## largely disordered AlZn/a-ZrO₂ interface, with 7 O/nm² at the interface
r²SCAN with HSE06 band edges results
remark: a learned potential made the glass; doubtful
p-type SBH: 4.189 eV

## Sb₂Te(0001)/Sr₃P₄(010) stack
r²SCAN+rVV10 results
remark: this method failed a lab check: work of separation
work per unit area to separate the interface into two free surfaces: 0.55 J/m²

## film of WB(001) on tetragonal HfO₂(001)
r²SCAN+rVV10 with HSE06 band edges results
remark: this method failed a lab check: a barrier's change between two metals on one substrate
n-type SBH: 1.63 eV
p-type SBH: 4.68 eV

## AgI(100)/AgInTe₂(001) junction, lattice match 2
r²SCAN+rVV10 with HSE06 band edges results
remark: not checked against measurements
valence band offset Ev(AgI) − Ev(AgInTe₂): -0.38 eV
conduction band offset Ec(AgI) − Ec(AgInTe₂): 1.10 eV

## film of Zn(0001) on AlPO₄(0001)
r²SCAN+rVV10 with HSE06 band edges results
remark: this method failed a lab check: a barrier's change between two metals on one substrate
n-type SBH: 3.30 eV
p-type SBH: 4.55 eV

## TiSi(110)/monoclinic MoO₂(10-1) stack
r²SCAN+rVV10 results
work per unit area to separate the interface into two free surfaces: 2.17 J/m²
shortest interfacial contact distance: 1.71 angstrom
contact potential: -0.73 eV

## amorphous Al2Hf2O7 on Si
r2SCAN meta-GGA results
remark: a learned potential made the glass; this method failed its lab check
gate dielectric density: 6.537 g/cc
high-frequency dielectric constant of the insulator: 3.517

## Sr₃SiO₅(110)/MgSb₂O₆(101) stack
r²SCAN+rVV10 results
work per unit area to separate the interface into two free surfaces: 1.38 J/m²
shortest interfacial contact distance: 1.90 angstrom
interface dipole (ID): -2.35 eV

## AgGaTe₂(103)/AgAlTe₂(103) junction, lattice match 3
r²SCAN+rVV10 with HSE06 band edges results
remark: not checked against measurements
valence band offset Ev(AgGaTe₂) − Ev(AgAlTe₂): 0.32 eV
conduction band offset Ec(AgGaTe₂) − Ec(AgAlTe₂): -0.59 eV

## FeSi(110)/MgSc₂S₄(110) junction
r²SCAN+rVV10 with HSE06 band edges results
valence band offset Ev(FeSi) − Ev(MgSc₂S₄): 1.55 eV
conduction band offset Ec(FeSi) − Ec(MgSc₂S₄): 0.40 eV

## Fm-3m MgO(100) on I-42d MgGeP2(101)
r²SCAN+rVV10 results
work per unit area to separate the interface into two free surfaces: 0.70 J/m²
shortest interfacial contact distance: 2.01 angstrom
interface dipole (ID): -1.36 eV

## rhombohedral MoS₂(0001)/SrBi₂Ta₂O₉(110) stack
r²SCAN+rVV10 results
work per unit area to separate the interface into two free surfaces: 0.33 J/m²
shortest interfacial contact distance: 2.81 angstrom
interface dipole (ID): -0.11 eV

## CdTe(001)/Zr₂Si interface
r2SCAN meta-GGA results
interface energy per unit area: 0.35 J/m²

## ferroelectric orthorhombic ZrO₂(210)/Zn₂PN₃(100) junction
r²SCAN+rVV10 with HSE06 band edges results
valence band offset Ev(ZrO₂) − Ev(Zn₂PN₃): -1.59 eV
conduction band offset Ec(ZrO₂) − Ec(Zn₂PN₃): -0.30 eV

## Li₃TaO₄(001)/Sr₄P₂O(110) junction
r²SCAN+rVV10 with HSE06 band edges results
valence band offset Ev(Li₃TaO₄) − Ev(Sr₄P₂O): -3.72 eV
conduction band offset Ec(Li₃TaO₄) − Ec(Sr₄P₂O): 0.53 eV

## InAlP₂(001)/VPt₃ interface
r2SCAN meta-GGA results
interface energy per unit area: 0.38 J/m²